Computed values

At the DFT-r2SCAN level, Co5Fe6Si (space group Imm2, #44) shows a cell volume per atom of 11.3 Å³ per atom. According to DFT-r2SCAN, Al5Ni4 (space group I4/mmm, #139) has a cell volume per atom of 12.2 Å³ per atom.